Computed values

| Formula | Space group | Case | Method | Ir IS vs. Ir metal [mm/s] |
|---|---|---|---|---|
| Pt2IrRuLa8 | P2/m | 193Ir Mössbauer spectrum | r²SCAN | 3.54 |
| IrLa7I12 | R-3 | 193Ir Mössbauer spectrum | r2SCAN+rVV10 | 3.62 |
| IrNi3Mo6N2 | P21 | 193Ir Mössbauer spectrum | r²SCAN | 1.24 |
| IrMn2S4 | P4122 | 193Ir Mössbauer spectrum | r²SCAN | -0.88 |